Computed values

Within PBEsol, ScTaO4 (Cmmm) (biaxially strained by -2% in the (100) plane) is found to have a strain energy of 16.08 meV atom⁻¹ and an average in-plane normal stress (+ tensile, − compressive) of -10.98 GPa.
In6PNAs4 (Pmm2) (biaxially strained by +1.2% in the (001) plane) was studied in GFN1-xTB (tight binding), where its strain energy equals 1.264 meV atom⁻¹ and its average in-plane normal stress (+ tensile, − compressive) equals 0.667 GPa.
Within MACE-MPA-0 (machine-learned potential), CuInPCl (I212121) (biaxially strained by +1% in the (001) plane) (remark: doubtful: it relaxed to a cell whose proportions differ from the given one's by over 8%) is found to have a strain energy of -2.587 meV atom⁻¹ and an average in-plane normal stress (+ tensile, − compressive) of 0.679 GPa.
GeSi9 (R3m) (+1.6% uniaxial strain along [0001], other dimensions held) was studied in PBEsol, where its strain energy equals 3.109 meV atom⁻¹ and its uniaxial stress σ (positive in tension) equals 2.997 GPa.
Within PET-OMAD-S (machine-learned potential), Sc3AlO6 (Cm) (-1.6% uniaxial strain parallel to [010]) is found to have a strain energy of 2.539 meV atom⁻¹ and a uniaxial stress σ (positive in tension) of -4.616 GPa.
Within PET-OMAD-S (machine-learned potential), MoPAs (Cmc21) (+1.2% uniaxial strain parallel to [100]) is found to have a strain energy of 1.123 meV atom⁻¹ and a uniaxial stress σ (positive in tension) of 2.031 GPa.
Within PBEsol, GeSi2O6 (C2) (+3% shear strain between [010] and [100]) is found to have a strain energy of 0.961 meV atom⁻¹ and a shear stress τ of 0.784 GPa.
Within PBEsol, wurtzite BeTe (P63mc) (-0.75% uniaxial strain parallel to [11-20]) is found to have a strain energy of 0.433 meV atom⁻¹ and a uniaxial stress σ (positive in tension) of -0.816 GPa.
Within SevenNet-0+D3(BJ) (machine-learned potential), tetradymite-type Sb2SeTe2 (uniaxially strained by +2.25% along [11-20], zero transverse strain) is found to have a strain energy of 3.003 meV atom⁻¹ and a uniaxial stress σ (positive in tension) of 1.386 GPa.
K4CdP2 (R-3m) (+3% uniaxial strain parallel to [0001]) was studied in revPBE+D3(BJ), where its strain energy equals 3.521 meV atom⁻¹ and its uniaxial stress σ (positive in tension) equals 1.119 GPa.
MgCoGeO4 (Imma) ((010)-plane biaxial strain: +1%, cell clamped out of plane) was studied in MACE-MPA-0 (machine-learned potential), where its strain energy equals 2.359 meV atom⁻¹ and its average in-plane normal stress (+ tensile, − compressive) equals 3.467 GPa.
Within PBE+D3(BJ), VAsO5 (P-1) (biaxially strained by +2% in the (001) plane) is found to have a strain energy of 4.435 meV atom⁻¹ and an average in-plane normal stress (+ tensile, − compressive) of 2.536 GPa.
ordered Ge1.5Si1.5N4 (Imm2) (biaxially strained by -0.75% in the (001) plane) was studied in PET-MAD-S 1.6 (machine-learned potential), where its strain energy equals 1.625 meV atom⁻¹ and its average in-plane normal stress (+ tensile, − compressive) equals -3.885 GPa.
HfNi2Si2 (I4/mmm) (biaxially strained by -1% in the (001) plane) was studied in PET-OMAD-S (machine-learned potential), where its strain energy equals 1.699 meV atom⁻¹ and its average in-plane normal stress (+ tensile, − compressive) equals -1.745 GPa.
Within EAM (force field), Ti2CuAl (P4/mmm) ((001)-plane biaxial strain: +1%, cell clamped out of plane) is found to have a strain energy of 1.544 meV atom⁻¹ and an average in-plane normal stress (+ tensile, − compressive) of 1.342 GPa.
zinc-blende CdTe (F-43m) (-1% uniaxial strain parallel to [111]) was studied in bond-order (force field), where its strain energy equals 0.536 meV atom⁻¹ and its uniaxial stress σ (positive in tension) equals -0.501 GPa.